When HfO2, tetragonal, S.G. P42/nmc (pinned to the (101) surface mesh of the polar phase at +1% biaxial strain, own lowest-energy film orientation) is calculated with DFT-LDA (remark: the same calculation in r2SCAN+rVV10 missed its lab check), the energy difference from the polar Pca2_1 film, E − E_film(Pca2_1) is 65.1 meV per formula unit.
When Sr:HfO2 in the antipolar Pbca phase, 3.12 cation% Sr, with compensating V_O on 1.56% of O sites (epitaxially strained to the (111) plane of the polar phase at -1% biaxial strain, in its own lowest-energy orientation, single Hf31SrO63 SQS) is calculated with DFT-LDA (remark: not checked against measurements), the energy difference from the polar Pca2_1 film, E − E_film(Pca2_1) is -21.0 meV per formula unit.
We ran r2SCAN+rVV10 on orthorhombic antipolar HfO2 (space group No. 61, Pbca) containing cerium on 6.25% of its cation sites (epitaxially strained to the (001) plane of the polar phase at -1% biaxial strain, in its own lowest-energy orientation, single Hf30Ce2O64 SQS) (remark: not checked against measurements) and found that its energy difference from the polar Pca2_1 film, E − E_film(Pca2_1) is -20.4 meV per formula unit.
We ran DFT (r2SCAN) on tetragonal (P42/nmc) ZrO2 with Ti on 6.25% of the cation sites (clamped to the polar phase's (111) plane at 0% biaxial strain, in its own lowest orientation, one quasi-random Zr30Ti2O64 cell) (remark: the same calculation in r2SCAN+rVV10 missed its lab check) and found that its energy difference from the polar Pca2_1 film, E − E_film(Pca2_1) is 18.7 meV per formula unit.
We ran DFT (r2SCAN) on antipolar orthorhombic (Pbca) ZrO2 with Ge on 6.25% of the cation sites (clamped to the polar phase's (111) plane at -1% biaxial strain, in its own lowest orientation, one quasi-random Zr30Ge2O64 cell) (remark: not checked against measurements) and found that its energy difference from the polar Pca2_1 film, E − E_film(Pca2_1) is 14.4 meV per formula unit.
We ran DFT (r2SCAN) on tetragonal (P42/nmc) ZrO2 with Sc on 6.25% of the cation sites and compensating vacancies on 1.56% of the O sites (clamped to the polar phase's (111) plane at +2% biaxial strain, in its own lowest orientation, one quasi-random Zr30Sc2O63 cell) (remark: the same calculation in r2SCAN+rVV10 missed its lab check; the tetragonal cell is distorted, and is tetragonal only on average) and found that its energy difference from the polar Pca2_1 film, E − E_film(Pca2_1) is 4.9 meV per formula unit.
We ran HSE06 on r2SCAN+rVV10 geometries on tetragonal (P42/nmc) Hf0.5Zr0.5O2 with Sc on 6.25% of the cation sites and compensating vacancies on 1.56% of the O sites (clamped to the polar phase's (111) plane at -3% biaxial strain, in its own lowest orientation, one quasi-random Hf15Zr15Sc2O63 cell) (remark: the same calculation in r2SCAN+rVV10 missed its lab check; the tetragonal cell is distorted, and is tetragonal only on average) and found that its energy difference from the polar Pca2_1 film, E − E_film(Pca2_1) is -43.7 meV per formula unit.
We ran DFT-LDA on polar orthorhombic (Pca21) HfO2 with Mg on 3.12% of the cation sites and compensating vacancies on 1.56% of the O sites (epitaxially strained to the (001) plane of the polar phase at +1% biaxial strain, in its own lowest-energy orientation, single Hf31MgO63 SQS) (remark: not checked against measurements) and found that its energy difference from the polar Pca2_1 film, E − E_film(Pca2_1) is -5.6 meV per formula unit.
When P42/nmc tetragonal Hf0.5Zr0.5O2, Gd on 6.25% of cation sites, compensating O vacancies on 1.56% of O sites (epitaxially strained to the (001) plane of the polar phase at 0% biaxial strain, in its own lowest-energy orientation, single Hf15Zr15Gd2O63 SQS) is calculated with r2SCAN+rVV10 (remark: this method missed its lab check), the energy difference from the polar Pca2_1 film, E − E_film(Pca2_1) is 27.6 meV per formula unit.
We ran DFT (r2SCAN) on tetragonal (P42/nmc) Hf0.5Zr0.5O2 with Al on 6.25% of the cation sites and compensating vacancies on 1.56% of the O sites (clamped to the polar phase's (111) plane at 0% biaxial strain, in its own lowest orientation, one quasi-random Hf15Zr15Al2O63 cell) (remark: the same calculation in r2SCAN+rVV10 missed its lab check; the tetragonal cell is distorted, and is tetragonal only on average) and found that its energy difference from the polar Pca2_1 film, E − E_film(Pca2_1) is 15.4 meV per formula unit.
We ran DFT (r2SCAN) on polar orthorhombic (Pca21) HfO2 with Ba on 3.12% of the cation sites and compensating vacancies on 1.56% of the O sites (epitaxially strained to the (111) plane of the polar phase at -2% biaxial strain, in its own lowest-energy orientation, single Hf31BaO63 SQS) (remark: not checked against measurements) and found that its energy difference from the polar Pca2_1 film, E − E_film(Pca2_1) is 0.0 meV per formula unit.
When La:Hf0.5Zr0.5O2 in the antipolar Pbca phase, 6.25 cation% La, with compensating V_O on 1.56% of O sites (epitaxially strained to the (111) plane of the polar phase at -2% biaxial strain, in its own lowest-energy orientation, single Hf15Zr15La2O63 SQS) is calculated with HSE06 on r2SCAN+rVV10 geometries (remark: not checked against measurements), the energy difference from the polar Pca2_1 film, E − E_film(Pca2_1) is 0.7 meV per formula unit.
When Pca2₁ Hf0.5Zr0.5O2 with 6.25% Si on the cation sites (epitaxially strained to the (111) plane of the polar phase at -1% biaxial strain, in its own lowest-energy orientation, single Hf15Zr15Si2O64 SQS) is calculated with r2SCAN+rVV10 (remark: not checked against measurements), the energy difference from the polar Pca2_1 film, E − E_film(Pca2_1) is 0.0 meV per formula unit.
When Pca2₁ Hf0.5Zr0.5O2 with 6.25% Ge on the cation sites (epitaxially strained to the (001) plane of the polar phase at +1% biaxial strain, in its own lowest-energy orientation, single Hf15Zr15Ge2O64 SQS) is calculated with DFT (r2SCAN) (remark: not checked against measurements), the energy difference from the polar Pca2_1 film, E − E_film(Pca2_1) is -4.9 meV per formula unit.
When monoclinic (P21/c) Hf0.5Zr0.5O2 with Ce on 6.25% of the cation sites (clamped to the polar phase's (001) plane at -2% biaxial strain, in its own lowest orientation, one quasi-random Hf15Zr15Ce2O64 cell) is calculated with DFT-LDA (remark: not checked against measurements), the energy difference from the polar Pca2_1 film, E − E_film(Pca2_1) is -16.1 meV per formula unit.
When strontium-doped ZrO2, monoclinic P21/c polymorph, 3.12% cation-site substitution, 1.56% of O sites vacant as compensation (epitaxially strained to the (001) plane of the polar phase at 0% biaxial strain, in its own lowest-energy orientation, single Zr31SrO63 SQS) is calculated with DFT (PBEsol) (remark: not checked against measurements), the energy difference from the polar Pca2_1 film, E − E_film(Pca2_1) is -34.5 meV per formula unit.
When P42/nmc tetragonal Hf0.5Zr0.5O2, Ca on 3.12% of cation sites, compensating O vacancies on 1.56% of O sites (epitaxially strained to the (001) plane of the polar phase at -3% biaxial strain, in its own lowest-energy orientation, single Zr16Hf15CaO63 SQS) is calculated with DFT-LDA (remark: the same calculation in r2SCAN+rVV10 missed its lab check), the energy difference from the polar Pca2_1 film, E − E_film(Pca2_1) is -12.7 meV per formula unit.
We ran DFT (PBEsol) on monoclinic (P21/c) HfO2 with Al on 6.25% of the cation sites and compensating vacancies on 1.56% of the O sites (clamped to the polar phase's (111) plane at 0% biaxial strain, in its own lowest orientation, one quasi-random Hf30Al2O63 cell) (remark: not checked against measurements; the monoclinic phase is strongly distorted) and found that its energy difference from the polar Pca2_1 film, E − E_film(Pca2_1) is 12.4 meV per formula unit.
When polar orthorhombic (Pca21) ZrO2 with Gd on 6.25% of the cation sites and compensating vacancies on 1.56% of the O sites (epitaxially strained to the (111) plane of the polar phase at -1% biaxial strain, in its own lowest-energy orientation, single Zr30Gd2O63 SQS) is calculated with DFT-LDA (remark: not checked against measurements), the energy difference from the polar Pca2_1 film, E − E_film(Pca2_1) is -0.6 meV per formula unit.
We ran r2SCAN+rVV10 on magnesium-doped ZrO2, monoclinic P21/c polymorph, 3.12% cation-site substitution, 1.56% of O sites vacant as compensation (epitaxially strained to the (001) plane of the polar phase at -2% biaxial strain, in its own lowest-energy orientation, single Zr31MgO63 SQS) (remark: not checked against measurements) and found that its energy difference from the polar Pca2_1 film, E − E_film(Pca2_1) is -22.7 meV per formula unit.
When orthorhombic antipolar Hf0.5Zr0.5O2 (space group No. 61, Pbca) containing titanium on 6.25% of its cation sites (epitaxially strained to the (111) plane of the polar phase at -1% biaxial strain, in its own lowest-energy orientation, single Hf15Zr15Ti2O64 SQS) is calculated with DFT-LDA (remark: not checked against measurements), the energy difference from the polar Pca2_1 film, E − E_film(Pca2_1) is -18.0 meV per formula unit.
When P42/nmc tetragonal HfO2 containing 6.25% silicon on the metal sites (epitaxially strained to the (001) plane of the polar phase at 0% biaxial strain, in its own lowest-energy orientation, single Hf30Si2O64 SQS) is calculated with DFT-LDA (remark: the same calculation in r2SCAN+rVV10 missed its lab check; the tetragonal cell is distorted, and is tetragonal only on average), the energy difference from the polar Pca2_1 film, E − E_film(Pca2_1) is -9.6 meV per formula unit.
When antipolar o-ZrO2 (Pbca) (pinned to the (001) surface mesh of the polar phase at -2% biaxial strain, own lowest-energy film orientation) is calculated with DFT (r2SCAN) (remark: not checked against measurements), the energy difference from the polar Pca2_1 film, E − E_film(Pca2_1) is -37.9 meV per formula unit.
We ran DFT-LDA on magnesium-doped Hf0.5Zr0.5O2, monoclinic P21/c polymorph, 3.12% cation-site substitution, 1.56% of O sites vacant as compensation (epitaxially strained to the (001) plane of the polar phase at -3% biaxial strain, in its own lowest-energy orientation, single Zr16Hf15MgO63 SQS) (remark: not checked against measurements) and found that its energy difference from the polar Pca2_1 film, E − E_film(Pca2_1) is -28.1 meV per formula unit.
When tetragonal (P42/nmc) Hf0.5Zr0.5O2 (clamped to the polar phase's (111) plane at -3% biaxial strain, in its own lowest orientation, one quasi-random Hf16Zr16O64 cell) is calculated with DFT (r2SCAN) (remark: the same calculation in r2SCAN+rVV10 missed its lab check; the tetragonal cell is distorted, and is tetragonal only on average), the energy difference from the polar Pca2_1 film, E − E_film(Pca2_1) is -33.0 meV per formula unit.
When polar orthorhombic (Pca21) Hf0.5Zr0.5O2 with Y on 6.25% of the cation sites and compensating vacancies on 1.56% of the O sites (clamped to the polar phase's (001) plane at 0% biaxial strain, in its own lowest orientation, one quasi-random Hf15Zr15Y2O63 cell) is calculated with HSE06 on r2SCAN+rVV10 geometries (remark: not checked against measurements), the energy difference from the polar Pca2_1 film, E − E_film(Pca2_1) is 0.0 meV per formula unit.
We ran DFT-LDA on monoclinic (P21/c) ZrO2 with Ba on 3.12% of the cation sites and compensating vacancies on 1.56% of the O sites (clamped to the polar phase's (001) plane at -3% biaxial strain, in its own lowest orientation, one quasi-random Zr31BaO63 cell) (remark: not checked against measurements) and found that its energy difference from the polar Pca2_1 film, E − E_film(Pca2_1) is -12.8 meV per formula unit.
We ran DFT-LDA on polar orthorhombic (Pca21) ZrO2 with Ca on 3.12% of the cation sites and compensating vacancies on 1.56% of the O sites (epitaxially strained to the (111) plane of the polar phase at 0% biaxial strain, in its own lowest-energy orientation, single Zr31CaO63 SQS) (remark: not checked against measurements) and found that its energy difference from the polar Pca2_1 film, E − E_film(Pca2_1) is 0.0 meV per formula unit.
When tetragonal (P42/nmc) HfO2 with Ca on 3.12% of the cation sites and compensating vacancies on 1.56% of the O sites (clamped to the polar phase's (111) plane at -1% biaxial strain, in its own lowest orientation, one quasi-random Hf31CaO63 cell) is calculated with DFT-LDA (remark: the same calculation in r2SCAN+rVV10 missed its lab check; the tetragonal cell is distorted, and is tetragonal only on average), the energy difference from the polar Pca2_1 film, E − E_film(Pca2_1) is 36.4 meV per formula unit.
When monoclinic P21/c ZrO2 doped with 6.25% Ce on the cation sites (epitaxially strained to the (001) plane of the polar phase at 0% biaxial strain, in its own lowest-energy orientation, single Zr30Ce2O64 SQS) is calculated with DFT (PBEsol) (remark: not checked against measurements), the energy difference from the polar Pca2_1 film, E − E_film(Pca2_1) is -33.8 meV per formula unit.
We ran DFT (r2SCAN) on polar orthorhombic (Pca21) HfO2 with uncompensated vacancies on 1.56% of the O sites (clamped to the polar phase's (001) plane at +2% biaxial strain, in its own lowest orientation, Hf32O63 cell) (remark: not checked against measurements) and found that its energy difference from the polar Pca2_1 film, E − E_film(Pca2_1) is -11.4 meV per formula unit.